First-principles data

Formula & Space group & Case & Method & Substitutional energy [eV] \\
\hline
SrGe$_2$O$_5$ & C2/c & Ga$_\text{Ge}$ center (6-fold site), 1 out of 8 & SevenNet-0 (machine-learned potential) & 0.6 \\